DFT results

Task: estimate the scalar-relativistic r2SCAN result for an isolated neutral K–Ba atom pair (lowest potential curve found, separated-atom asymptote set to zero) (remark: not checked against measurements).
Answer: two-body interaction energy at 3.25 Å separation 0.178 eV, two-body interaction energy at 3.5 Å separation 0.010 eV and two-body interaction energy at 3.75 Å separation -0.092 eV

Task: estimate the scalar-relativistic PBE0 result for an isolated neutral Tc–Pd atom pair (lowest potential curve found, separated-atom asymptote set to zero) (remark: not checked against measurements).
Answer: two-body interaction energy at 1.3 Å separation 44.48 eV, two-body interaction energy at 1.4 Å separation 27.23 eV, two-body interaction energy at 1.5 Å separation 16.75 eV, two-body interaction energy at 1.6 Å separation 10.17 eV, two-body interaction energy at 1.8 Å separation 2.460 eV and two-body interaction energy at 2 Å separation -0.930 eV

Q: What does scalar-relativistic ωB97M-V give for an isolated neutral He–Sn atom pair (lowest potential curve found, separated-atom asymptote set to zero) (remark: not checked against measurements)?
A: The two-body interaction energy at 1.4 Å separation is 4.234 eV, the two-body interaction energy at 1.5 Å separation is 2.853 eV, the two-body interaction energy at 1.6 Å separation is 1.940 eV, the two-body interaction energy at 1.8 Å separation is 0.912 eV, the two-body interaction energy at 2 Å separation is 0.426 eV and the two-body interaction energy at 2.2 Å separation is 0.189 eV.

Q: What does scalar-relativistic Hartree-Fock give for an isolated neutral Li–Mo atom pair (lowest potential curve found, separated-atom asymptote set to zero) (remark: not checked against measurements)?
A: The two-body interaction energy at 0.8 Å separation is 70.43 eV, the two-body interaction energy at 0.9 Å separation is 46.13 eV, the two-body interaction energy at 1 Å separation is 30.70 eV, the two-body interaction energy at 1.1 Å separation is 21.02 eV, the two-body interaction energy at 1.2 Å separation is 14.92 eV and the two-body interaction energy at 1.3 Å separation is 11.19 eV.

Q: What does scalar-relativistic Hartree-Fock give for an isolated pair of neutral Cr and Ga atoms (lowest electronic state found, relative to the separate atoms) (remark: not checked against measurements)?
A: The two-body interaction energy at 2 Å separation is 2.012 eV, the two-body interaction energy at 2.2 Å separation is 0.770 eV and the two-body interaction energy at 2.4 Å separation is 0.192 eV.

Q: What does scalar-relativistic CCSD(T) give for an isolated neutral Li–Co atom pair (lowest potential curve found, separated-atom asymptote set to zero) (remark: not checked against measurements; less sure, as one determinant describes the pair poorly)?
A: The two-body interaction energy at 1.2 Å separation is 5.232 eV.

Q: What does scalar-relativistic CCSD(T) give for an isolated neutral Rb–Pb atom pair (lowest potential curve found, separated-atom asymptote set to zero) (remark: not checked against measurements; lacks spin-orbit coupling, which matters here)?
A: The two-body interaction energy at 1.8 Å separation is 15.13 eV, the two-body interaction energy at 2 Å separation is 7.735 eV, the two-body interaction energy at 2.2 Å separation is 3.912 eV, the two-body interaction energy at 2.4 Å separation is 1.720 eV, the two-body interaction energy at 2.6 Å separation is 0.289 eV and the two-body interaction energy at 2.8 Å separation is -0.525 eV.

Q: What does scalar-relativistic r2SCAN give for an isolated neutral S–Pt atom pair (lowest potential curve found, separated-atom asymptote set to zero) (remark: not checked against measurements; lacks spin-orbit coupling, which matters here)?
A: The two-body interaction energy at 1 Å separation is 127.0 eV, the two-body interaction energy at 1.1 Å separation is 76.55 eV, the two-body interaction energy at 1.2 Å separation is 45.64 eV, the two-body interaction energy at 1.3 Å separation is 26.27 eV, the two-body interaction energy at 1.4 Å separation is 13.94 eV and the two-body interaction energy at 1.5 Å separation is 6.070 eV.

Task: estimate the scalar-relativistic PBE0 result for an isolated neutral Rb–Pt atom pair (lowest potential curve found, separated-atom asymptote set to zero) (remark: not checked against measurements; lacks spin-orbit coupling, which matters here).
Answer: two-body interaction energy at 1.1 Å separation 146.4 eV, two-body interaction energy at 1.2 Å separation 92.02 eV, two-body interaction energy at 1.3 Å separation 57.94 eV, two-body interaction energy at 1.4 Å separation 36.18 eV, two-body interaction energy at 1.5 Å separation 22.16 eV and two-body interaction energy at 1.6 Å separation 13.13 eV

Task: estimate the scalar-relativistic ωB97M-V result for an isolated neutral Ta–Pt atom pair (lowest potential curve found, separated-atom asymptote set to zero) (remark: not checked against measurements; lacks spin-orbit coupling, which matters here).
Answer: two-body interaction energy at 1.8 Å separation 0.935 eV and two-body interaction energy at 2 Å separation -2.826 eV

Task: estimate the scalar-relativistic PBE0 result for an isolated neutral Sr–Mo atom pair (lowest potential curve found, separated-atom asymptote set to zero) (remark: not checked against measurements).
Answer: two-body interaction energy at 0.8 Å separation 492.1 eV, two-body interaction energy at 0.9 Å separation 311.6 eV, two-body interaction energy at 1 Å separation 198.7 eV, two-body interaction energy at 1.1 Å separation 127.1 eV, two-body interaction energy at 1.2 Å separation 82.30 eV and two-body interaction energy at 1.3 Å separation 53.84 eV

Q: What does scalar-relativistic Hartree-Fock give for an isolated neutral Sr–Pb atom pair (lowest potential curve found, separated-atom asymptote set to zero) (remark: not checked against measurements; lacks spin-orbit coupling, which matters here)?
A: The two-body interaction energy at 1.1 Å separation is 191.7 eV, the two-body interaction energy at 1.2 Å separation is 130.3 eV, the two-body interaction energy at 1.3 Å separation is 90.41 eV, the two-body interaction energy at 1.4 Å separation is 63.66 eV, the two-body interaction energy at 1.5 Å separation is 45.31 eV and the two-body interaction energy at 1.6 Å separation is 32.54 eV.

Q: What does scalar-relativistic Hartree-Fock give for an isolated neutral Zr–Lu atom pair (lowest potential curve found, separated-atom asymptote set to zero) (remark: not checked against measurements)?
A: The two-body interaction energy at 2.4 Å separation is -0.033 eV.

Task: estimate the scalar-relativistic Hartree-Fock result for an isolated pair of neutral Cd and Xe atoms (lowest electronic state found, relative to the separate atoms) (remark: not checked against measurements).
Answer: two-body interaction energy at 0.8 Å separation 750.9 eV, two-body interaction energy at 0.9 Å separation 483.3 eV, two-body interaction energy at 1 Å separation 308.0 eV, two-body interaction energy at 1.1 Å separation 198.3 eV, two-body interaction energy at 1.2 Å separation 130.2 eV and two-body interaction energy at 1.3 Å separation 87.53 eV

Q: What does scalar-relativistic Hartree-Fock give for an isolated neutral Mo–Re atom pair (lowest potential curve found, separated-atom asymptote set to zero) (remark: not checked against measurements; lacks spin-orbit coupling, which matters here)?
A: The two-body interaction energy at 1.1 Å separation is 137.1 eV, the two-body interaction energy at 1.2 Å separation is 83.67 eV, the two-body interaction energy at 1.3 Å separation is 51.34 eV, the two-body interaction energy at 1.4 Å separation is 31.80 eV, the two-body interaction energy at 1.5 Å separation is 20.25 eV and the two-body interaction energy at 1.6 Å separation is 13.22 eV.

Task: estimate the scalar-relativistic MP2 result for an isolated pair of neutral Cr and Lu atoms (lowest electronic state found, relative to the separate atoms) (remark: not checked against measurements).
Answer: two-body interaction energy at 2.4 Å separation -0.025 eV